First-principles data

decomposition of adsorbed COOH to adsorbed CO and adsorbed OH on Al/Ir-terminated IrAl(110)
functional: harmonic transition-state theory on rev-vdW-DF2
remark: this method missed its lab check on barriers
200 °C forward rate constant, log10(k/s⁻¹): 5.1
300 °C forward rate constant, log10(k/s⁻¹): 6.5
400 °C forward rate constant, log10(k/s⁻¹): 7.4
log10 of the site-normalized backward rate constant in s⁻¹ at unit coverages, 300 °C: -2.4

molybdenum silicide MoSi2 (space group I4/mmm), random vacancies on the Si sublattice, defect-to-lattice-site ratio 12.2:100, corresponding to 18% of the silicon positions
functional: LDA on PBEsol geometries
remark: the lattice partly rebuilt itself on relaxing; a cell changed shape, which a film might not allow; not fully relaxed
electronic density of states at the Fermi energy, N(EF): 0.50 states/(eV atom)

a-In–Ga–Zn–O with cation ratio In:Ga:Zn = 2:1:1, O atom (bonded to 2 In and 1 Ga; 2.95 Å from the defect) at an O vacancy holding two H (charge +2; as one H on metal and a hydroxyl; the missing O was bonded to 4 In; nearest metals In at 2.0 Å, In at 2.3 Å, In at 2.4 Å, In at 2.7 Å and In at 3.6 Å)
functional: DFT (r2SCAN)
remark: not checked against measurements; a learned potential made the glass; without the cell's charged background, about 0.2 eV higher per unit of positive charge; with the core hole its sign may differ
initial-state chemical shift of the O 1s binding energy from its mean in the defect-free film: -0.04 eV
initial-state oxygen 1s core-electron binding energy minus that of the same atom without the defect: -0.03 eV

α-AlF3(01-12) with one added AlF3 unit, reaction Al* + F* + Ga(NMe2)3(g) → Al(NMe2)* + GaF(NMe2)2(g) at the added Al atom (originally bonded to 5 F), 1.92 nm² cell
functional: RPBE//r2SCAN+rVV10
remark: not checked against measurements
reaction energy of ligand uptake: 0.02 eV

dissociation of an isolated GeClI3 molecule into GeI3 and Cl⁻ upon capture of a free electron
functional: CCSD(T)//ωB97X-D3(BJ)
remark: not checked against measurements
thermochemical onset at 0 K: -0.01 eV

N on O's site in amorphous In-Zn oxide (In:Zn = 5:1), at an O site originally bonded to In at 2.09 Å, In at 2.10 Å, In at 2.16 Å, Fermi level at the conduction band minimum, against ½N2 and ½O2
functional: DD-PBE0
remark: a learned potential made the glass; not checked against measurements, and a related check on crystals missed; one site in one model; may include the glass's own relaxation
formation energy at charge +1: 4.96 eV
formation energy at charge -1: 4.06 eV

AsH3/Mo(110), clean surface, coverage 0.89 per nm², reacted: split into As (on Mo) and 3 × H (on Mo), 3 As-H bonds opened
functional: r2SCAN+rVV10
remark: this method missed its lab check; other products may be lower
energy of reactive adsorption from the gas phase, negative for exothermic adsorption: -5.38 eV

rhodium silicide RhSi (space group P213), isolated [110] nanowire with a diameter of 1.16 nm, made, Rh27Si27 per period, 54 atoms in total
functional: PBEsol on rescaled r2SCAN geometries
electronic density of states at the Fermi energy, N(EF): 0.523 states/(eV atom)